DFT results

Q: What does DFT-PBEsol give for the silica (001) surface (P-4) (remark: may be polar)?
A: The γ_surf is 1.27 J/m².
As measured, SiO2 (phase not stated) has a mean surface energy of 0.307 J/m² (silica).

Task: estimate the r2SCAN+rVV10 result for the LiIn3GaP3TeS (001) surface (Imm2).
Answer: γ_surf 0.51 J/m²

Q: What does DFT-r2SCAN give for the lead bromochloride (102) surface (Pnma)?
A: The γ_surf is 0.21 J/m².

Task: estimate the DFT-r2SCAN result for the Be2SiS4 (103) surface (I-4) (remark: may be polar).
Answer: γ_surf 0.75 J/m²

Q: What does DFT-PBEsol give for the Ac2MgIn (110) surface (Fm-3m)?
A: The γ_surf is 0.76 J/m².

Q: What does DFT-PBEsol give for the Hf2O (11-22) surface (P-31m)?
A: The γ_surf is 2.04 J/m².

Task: estimate the r2SCAN+rVV10 result for the Na9RhSi6O18 (01-12) surface (R3) (remark: may be polar).
Answer: γ_surf 1.05 J/m²

Task: estimate the DFT-r2SCAN result for the (111) surface of Be7GeN6 (C222) (remark: may be polar).
Answer: γ_surf 1.89 J/m²

Task: estimate the r2SCAN+rVV10 result for the MgIrSbS3 (100) surface (P21).
Answer: γ_surf 0.88 J/m²

Q: What does DFT-PBEsol give for the (213) surface of Mg5Si3 (I4/mcm)?
A: The γ_surf is 0.85 J/m².

Q: What does DFT-r2SCAN give for the (213) surface of Ba4PdSb2 (I-42d)?
A: The γ_surf is 0.50 J/m².

Q: What does r2SCAN+U give for the Cs7Cu7O12(O2)2 (001) surface (Cmcm) (remark: may be polar)?
A: The γ_surf is 0.36 J/m².

Task: estimate the DFT-r2SCAN result for the (331) surface of Fe2CoRh (Fm-3m).
Answer: γ_surf 2.46 J/m²

Q: What does DFT-r2SCAN give for the Zr8N7 (100) surface (Fm-3m)?
A: The γ_surf is 1.58 J/m².

Q: What does DFT-r2SCAN give for the (210) surface of B2 CoAl (Pm-3m)?
A: The γ_surf is 2.67 J/m².

Q: What does DFT-r2SCAN give for the (110) surface of La2YGa3Al2O12 (I41/acd) (remark: may be polar)?
A: The γ_surf is 1.67 J/m².

Q: What does DFT-r2SCAN give for the (001) surface of LiTiO2 (I41/amd)?
A: The γ_surf is 0.99 J/m².

Task: estimate the r2SCAN+U result for the CuRhO2 (10-12) surface (P63/mmc).
Answer: γ_surf 1.54 J/m²

Task: estimate the DFT-r2SCAN result for the TiTaRe2 (111) surface (Fm-3m).
Answer: γ_surf 3.59 J/m²

Task: estimate the DFT-r2SCAN result for the Cu4B4TeSe7 (201) surface (P2).
Answer: γ_surf 0.36 J/m²

Task: estimate the r2SCAN+rVV10 result for the (001) surface of PbAl9P9Te2S36 (P1).
Answer: γ_surf 0.15 J/m²

Q: What does DFT-r2SCAN give for the Be9O6N2 (10-12) surface (P63/mmc)?
A: The γ_surf is 1.84 J/m².

Q: What does DFT-r2SCAN give for the chalcopyrite zinc tin phosphide (112) surface (remark: may be polar)?
A: The γ_surf is 1.01 J/m².

Q: What does r2SCAN+rVV10 give for the (110) surface of Cs2Si2Te2Se3 (P213)?
A: The γ_surf is 0.20 J/m².